DFT results

According to LDA, the (100) surface of Co2Cu5 (Immm, No. 71) (film 6.1 angstroms in thickness) (remark: doubtful) has a density of states within about 0.2 eV of the Fermi energy of 1.118 states/eV per atom and a near-E_F spin polarization of -75.86 %. At the optB88-vdW level, the (100) surface of MgLu2Ge2 (P4/mbm) (14.1 Å film) shows a density of states within about 0.2 eV of the Fermi energy of 0.357 states/eV per atom. At the LDA level, a (0001)-oriented slab of Ta5Mo2 (around 13 Å thick, {111} surface in the parent cubic setting, substitutional W on the outermost Ta sites) shows a density of states within about 0.2 eV of the Fermi energy of 0.928 states/eV per atom. According to r²SCAN, the (11-20) surface of CaCu2Si (R-3m, No. 166) (film 8.1 angstroms in thickness) has a density of states within about 0.2 eV of the Fermi energy of 0.359 states/eV per atom. According to vdW-DF-cx, BaMg2Si2 (I4/mmm, No. 139) has a density of states within about 0.2 eV of the Fermi energy of 0.287 states/eV per atom. According to r²SCAN, a (11-20)-oriented slab of Ti2SnN (~8 Å thick, indexed on the ordered crystal's axes, outermost Sn replaced by Si) has a density of states within about 0.2 eV of the Fermi energy of 0.548 states/eV per atom, a near-E_F spin polarization of -0.08 % and a largest local magnetic moment (spin contribution) of 0.289 Bohr magnetons. At the vdW-DF-C09 level, VSnS2Se2 (P2/m, No. 10) shows a density of states within about 0.2 eV of the Fermi energy of 0.568 states/eV per atom, a near-E_F spin polarization of 41.62 % and a largest local magnetic moment (spin contribution) of 0.781 Bohr magnetons. According to GGA-PBEsol, the (110) surface of CrRh2 (I4/mmm, No. 139) (film 9.4 angstroms in thickness) has a density of states within about 0.2 eV of the Fermi energy of 1.156 states/eV per atom. According to r2SCAN+rVV10, TaMo2Si6 (C2/m, No. 12) has a density of states within about 0.2 eV of the Fermi energy of 0.282 states/eV per atom. According to HSE06, the (010) surface of PtNi3Si4 (P2_1/m, No. 11) (film 5.1 angstroms in thickness) has a density of states within about 0.2 eV of the Fermi energy of 0.315 states/eV per atom. At the PBEsol+D3(BJ)-ATM level, the (001) surface of NaCl-type neptunium monoantimonide (film 9.2 angstroms in thickness) shows a density of states within about 0.2 eV of the Fermi energy of 4.414 states/eV per atom, a near-E_F spin polarization of 97.22 % and a largest local magnetic moment (spin contribution) of 3.675 Bohr magnetons. According to r²SCAN, the (10-10) surface of LuIrAl (P-62m, No. 189) (film 17.9 angstroms in thickness) has a density of states within about 0.2 eV of the Fermi energy of 0.612 states/eV per atom. At the GGA-PBEsol level, the (100) surface of Ti3In (I4/mmm, No. 139) (film 4.0 angstroms in thickness) shows a density of states within about 0.2 eV of the Fermi energy of 1.399 states/eV per atom. At the PBEsol+SOC level, a (0001)-oriented slab of Au3Sb2 (t ≈ 8 Å, outermost Au atoms replaced with Pt) shows a density of states within about 0.2 eV of the Fermi energy of 0.549 states/eV per atom. According to r²SCAN, the (110) surface of Pt3Cu2 (P4/m, No. 83) (film 12.9 angstroms in thickness) has a density of states within about 0.2 eV of the Fermi energy of 0.899 states/eV per atom. At the vdW-DF-cx level, the (10-10) surface of Sc3RuAl3Sn2 (P-62m, No. 189) (film 12.0 angstroms in thickness) shows a density of states within about 0.2 eV of the Fermi energy of 0.491 states/eV per atom.